DFT (r2SCAN) run on Sr7HgTa32O88 in C2 finished: density = 7.91 g cm⁻³, signed distance to the hull of all other phases (positive above) = 4 meV/atom, cohesive energy = 7.20 eV/atom